Computed values

Ga$_{3}$Al$_{3}$NAs$_{5}$ (Pm, monoclinic), neutral Ga on the Al site (Ga$_\text{Al}$) (next to 1 N), 24-atom cell, from the pure elements
functional: PET-OMAD-S (machine-learned potential)
defect formation enthalpy ΔH$_{f}$: 0.59 eV

Hf$_{2}$CN (R3m, rhombohedral), neutral missing Hf atom (v$_\text{Hf}$) (next to 1 C and 3 N), 28-atom cell, from the pure elements
functional: MACE-MPA-0 (machine-learned potential)
defect formation enthalpy ΔH$_{f}$: 2.71 eV

Y2Pt8P (Cm), neutral Pt vacancy (site 2 of 5), 33-atom cell, from the pure elements
functional: r2SCAN+SOC
remark: doubtful: it includes the strain energy of another functional's geometry
defect formation enthalpy ΔH$_{f}$: 1.88 eV

La$_{6}$SiP$_{2}$S$_{3}$ (C2/m, monoclinic), neutral interstitial Si (Si$_\text{i}$), 36-atom cell, from the pure elements
functional: r2SCAN+SOC
remark: doubtful: it includes the strain energy of another functional's geometry
defect formation enthalpy ΔH$_{f}$: 1.57 eV

Ag$_{5}$Pb$_{2}$O$_{6}$ (P-31m, trigonal), neutral interstitial O (O$_\text{i}$), 39-atom cell, from the pure elements
functional: DFT-PBEsol
defect formation enthalpy ΔH$_{f}$: 0.95 eV

NbW$_{3}$Se$_{6}$Te$_{2}$ (P3m1, trigonal), neutral Nb on the Te site (Nb$_\text{Te}$) (site 1 of 2), 36-atom cell, from the pure elements
functional: SevenNet-0 (machine-learned potential)
remark: doubtful: it includes the strain energy of another functional's geometry
defect formation enthalpy ΔH$_{f}$: 2.36 eV

CaCoOS (Cmc2$_{1}$, orthorhombic), neutral H interstitial (H$_\text{i}$), 32-atom cell, from the pure elements
functional: DFT-HSE06
defect formation enthalpy ΔH$_{f}$: 0.97 eV

In$_{5}$Al$_{3}$As$_{8}$ (Pm, monoclinic), neutral missing In atom (v$_\text{In}$) (site 5 of 5), 32-atom cell, from the pure elements
functional: DFT-HSE06
remark: doubtful: it includes the strain energy of another functional's geometry
defect formation enthalpy ΔH$_{f}$: 4.22 eV

SrPt$_{2}$O$_{6}$ (P-31m, trigonal), neutral interstitial Pt (Pt$_\text{i}$), 27-atom cell, from the pure elements
functional: DFT-PBEsol
defect formation enthalpy ΔH$_{f}$: -1.08 eV

Fr$_{2}$AsP$_{2}$ (Fmmm, orthorhombic), neutral missing P atom (v$_\text{P}$), 30-atom cell, from the pure elements
functional: DFT-HSE06
remark: doubtful: it includes the strain energy of another functional's geometry
defect formation enthalpy ΔH$_{f}$: 1.67 eV

Cs$_{2}$ZnF$_{5}$ (P4/mmm, tetragonal), neutral missing F atom (v$_\text{F}$) (6-fold site), 32-atom cell, from the pure elements
functional: DFT-HSE06
remark: doubtful: it includes the strain energy of another functional's geometry
defect formation enthalpy ΔH$_{f}$: -0.44 eV

Ba$_{2}$Au$_{3}$Si (Pmm2, orthorhombic), neutral missing Si atom (v$_\text{Si}$), 24-atom cell, from the pure elements
functional: DFT-HSE06
remark: doubtful: it includes the strain energy of another functional's geometry
defect formation enthalpy ΔH$_{f}$: 0.53 eV